Computed values

Compound  Case  Method  Remark  E$_{f}$ of the added O vs. O$_{2}$ at 0 K (uncorrected) [eV]
a shorted capacitor of polar (Pca21) Hf0.5Zr0.5O2 (001) between W(110) electrodes  8 cation planes thick, ordered alloy, bcc W strained to fit the film, abrupt single-domain model, polarization counted from cubic fluorite, polarized from bottom to top, with one added O atom between cation planes 5 and 6 from the bottom, one per 79 Å², neutral cell  PBEsol with a finer k-mesh on r2SCAN+rVV10 geometries  not checked against measurements; includes a change in the film far from the defect  -0.98
short-circuited Ru(0001)/Hf$_{0.5}$Zr$_{0.5}$O$_{2}$(111)/Ru(0001) capacitor with a polar Pca2_1 film  6 cation planes thick, ordered alloy, hcp Ru strained to fit the film, abrupt single-domain model, polarization counted from cubic fluorite, polarized from bottom to top, with one added O atom just above cation plane 4 from the bottom (by its place in the cubic fluorite), one per 45 Å², neutral cell  LDA on r2SCAN+rVV10 geometries  not checked against measurements; the added atom left the layer that it was put in  -3.44